First-principles data

At the DFT-LDA level, intermetallic Nb4Au3 (space group #191) shows a D(E) averaged from about 0.4 eV below to about 0.4 eV above EF of 0.949 states/eV per atom. At the r2SCAN meta-GGA level, Sr2Fe3O5 (strontium iron oxide) (space group #65) shows a calculated band gap Eg of 0.00 eV. According to PET-OMAD-S (machine-learned potential), MgS2 (magnesium sulfide) (space group #205) (ε_biax = -1% in the (001) plane) has a lattice thermal conductivity (κxx + κyy + κzz)/3 at room temperature of 9.545 W/m·K and an isotopically pure lattice thermal conductivity κ_pure at room temperature, averaged over x, y and z of 9.721 W/m·K. According to r²SCAN-L, Hf1 Se2 Te2 Ti1 (space group #10) (under uniaxial strain of +2% in the [010] direction) has a calculated band gap Eg of 0.00 eV.